DFT results

crystal & case & functional & remark & result \\
\hline
amorphous GaZnO_x (Ga/Zn = 1/2) & O atom (bonded to 1 Ga and 3 Zn; 2.86 Å from the defect) at an O vacancy holding one H (charge +1; as H on metal; the missing O was bonded to 1 Ga and 3 Zn; nearest metals Ga at 1.8 Å, Zn at 2.0 Å, Zn at 2.3 Å, Zn at 3.1 Å and Ga at 3.4 Å) & r2SCAN & not checked against measurements; a learned potential made the glass; includes a lasting rearrangement of the glass; without the cell's charged background, about 0.2 eV higher per unit of positive charge; with the core hole its sign may differ & initial-state O 1s binding-energy shift (relative to its element's mean in the defect-free film) 0.83 eV; initial-state O 1s binding-energy shift (relative to the same atom without the defect) 0.24 eV \\
O-modified Cu(111) (1.5 O nm⁻² added to the bare surface) & recoil ejection of CuO from the surface, CuO kicked as a unit along the outward surface normal, shared ligands included, bound by 9 Cu-Cu and 2 O-Cu bonds, Cu 1.09 Å below the topmost atom, 0.66 nm² supercell, T = 0 K, one 7.744 eV recoil trajectory & r2SCAN molecular dynamics & - & gain in potential energy (at 13.43 fs) 0.92 eV; gain in potential energy (at 26.17 fs) 1.79 eV; gain in potential energy (at 41.91 fs) 2.35 eV; gain in potential energy (at 61.77 fs) 3.28 eV; gain in potential energy (at 81.8 fs) 3.96 eV; gain in potential energy (at 100.89 fs) 4.62 eV \\
amorphous GaZnO_x (Ga/Zn = 1/1) & Ga atom (bonded to 4 O; 3.20 Å from the defect) at an O vacancy holding two H (charge +2; as one H on metal and a hydroxyl; the missing O was bonded to 2 Ga and 1 Zn; nearest metals Zn at 1.7 Å, Ga at 1.8 Å, Ga at 3.0 Å, Ga at 3.1 Å and Ga at 3.6 Å) & HSE06 on r2SCAN geometries & such values missed their lab check; a learned potential made the glass; includes a lasting rearrangement of the glass & quadrupole coupling C_Q of ⁷¹Ga -9.7 MHz \\
amorphous GaZnO_x (Ga/Zn = 5/1) & Zn atom (bonded to 3 O; to 4 O without the defect; 2.59 Å from the defect) at an O vacancy (charge 0; the missing O was bonded to 2 Ga and 1 Zn; nearest metals Ga at 1.6 Å, Ga at 1.7 Å, Zn at 2.6 Å, Ga at 3.0 Å and Ga at 3.3 Å) & LAK on r2SCAN geometries & such values missed their lab check; a learned potential made the glass & quadrupole coupling C_Q of ⁶⁷Zn 43.1 MHz \\